Computed values

a face-centered cubic Pt(100)/hexagonal PdTe(101̄0) junction was studied in r2SCAN+rVV10, where its work of separation equals 2.70 J/m², its shortest distance across equals 2.53 Å and its contact potential equals 0.85 eV. Within a dielectric-dependent hybrid + SOC, the PbSnO₃/KTaO₃ heterojunction grown on PrScO₃(001) is found to have a hole barrier from the first layer into the second of 0.531 eV, a theoretical first layer's gap of 3.028 eV and a theoretical second layer's gap of 3.677 eV. Within r2SCAN, an YCu₂/diamond(001) stack is found to have an interface energy of 3.27 J/m². Within r2SCAN+rVV10, the PtSi(111) (MnP type)–TiAl(101) interface (remark: this method failed its lab check) is found to have a work of separation of 3.21 J/m², a work of adhesion (at most twice the metal's surface energy) of 3.21 J/m² and a contact angle of 55 degrees. C2/c BiVO4(010) on Fm-3m Rb2PtCl6(100) was studied in r2SCAN+rVV10, where its work of separation equals 0.25 J/m², its shortest distance across equals 2.85 Å and its interface dipole equals 0.72 eV. Pnma CaSnO3(001) on Pnma Sb2Se3(100) was studied in r2SCAN+rVV10, where its work of separation equals 0.67 J/m², its shortest distance across equals 2.10 Å and its interface dipole equals -0.70 eV. the amorphous BeTiO₃/GaN heterojunction was studied in dielectric-dependent PBE0 (remark: a learned potential made the glass), where its theoretical insulator gap equals 5.200 eV. Cmcm SnSe(010) on Fm-3m YN(100) was studied in r2SCAN+rVV10, where its work of separation equals 0.64 J/m², its shortest distance across equals 2.21 Å and its interface dipole equals 0.90 eV. the Ge/HgₓZn₁₋ₓSe (x = 0.125) heterojunction grown on GaAs(110) was studied in HSE06 + SOC (remark: this method failed a lab check: barrier for electrons), where its electron barrier from the first layer into the second equals -0.109 eV. Within r2SCAN+rVV10 with HSE06 band edges, the monoclinic Nb₂Se(001)/orthorhombic Al₂TiO₅(011) interface (remark: this method failed a lab check: a barrier's change between two metals on one substrate) is found to have an electron barrier of 0.58 eV and a hole barrier of 4.14 eV. Within r2SCAN, a ZrCr₂/AlGaN₂(101̄0) stack is found to have an interface energy of 0.45 J/m². InAs/In0.1875Al0.0625Ga0.75As0.375Sb0.625 on InAs(001) was studied in HSE06 + SOC, where its hole barrier from the first layer into the second equals -0.437 eV and its theoretical first layer's gap equals 0.300 eV. the TaN-terminated Ta₂N(1̄21̄1) (ε-Fe2N type)–NiAl(110) interface was studied in r2SCAN+rVV10, where its work of separation equals 3.48 J/m², its work of adhesion (at most twice the metal's surface energy) equals 3.48 J/m² and its spacing equals 2.12 Å. the trigonal GeO₂(101̄0)/rhombohedral MnTiO₃(011̄2) interface was studied in r2SCAN+rVV10 with HSE06 band edges, where its valence offset (film less substrate) equals -2.81 eV and its conduction offset (film less substrate) equals -0.73 eV. Within r2SCAN+rVV10 with HSE06 band edges, Pnma SrCO3(101) on Fm-3m ZrO2(110) is found to have a valence offset (film less substrate) of -1.00 eV and a conduction offset (film less substrate) of 0.40 eV. Within r2SCAN+rVV10, the C-terminated WC(0001) (tungsten carbide type)–Cr(110) interface is found to have a work of separation of 7.33 J/m², a work of adhesion (at most twice the metal's surface energy) of 6.27 J/m², a contact angle of 0 degrees and a spacing of 1.29 Å. a D8m W₅Si₃(110)/cubic BaF₂(110) junction was studied in r2SCAN+rVV10 (remark: this method failed a lab check: work of separation), where its work of separation equals 0.85 J/m². CdSe0.9375Te0.0625/GaSb on GaSb(110) was studied in HSE06 + SOC (remark: this method failed a lab check: barrier for electrons), where its electron barrier from the first layer into the second equals 0.650 eV. a cubic TiN(100)/PbFCl-type NdSF(001) junction was studied in r2SCAN+rVV10 (remark: this method failed a lab check: work of separation), where its work of separation equals 0.68 J/m². Within r2SCAN+rVV10, an orthorhombic GdAlO₃(100)/α-ZnAl₂S₄(110) junction is found to have a work of separation of 1.02 J/m², a shortest distance across of 1.73 Å and an interface dipole of -0.43 eV. a cubic ScPd₃(100)/cubic InP(110) junction was studied in r2SCAN+rVV10, where its shortest distance across equals 2.29 Å and its interface dipole equals 0.21 eV. a rhombohedral Ti₅Al₂C₃(0001)/hexagonal WC(101̄1) junction was studied in r2SCAN+rVV10, where its work of separation equals 4.77 J/m², its shortest distance across equals 2.34 Å and its contact potential equals 0.58 eV. a tetragonal PrOI(001)/cubic Cu₃TaSe₄(100) junction was studied in r2SCAN+rVV10, where its shortest distance across equals 2.65 Å. a monoclinic NbSb₂(201̄)/trigonal BaMg₂Sb₂(101̄1) junction was studied in r2SCAN+rVV10, where its shortest distance across equals 2.91 Å and its interface dipole equals 1.24 eV.